DFT results

At the r2SCAN meta-GGA level, Sc<sub>3</sub>Rh<sub>4</sub>Sn (No. 166) shows an ε″ (interband, 3 eV) of 8.6 and an ε″ (interband, 5 eV) of 14.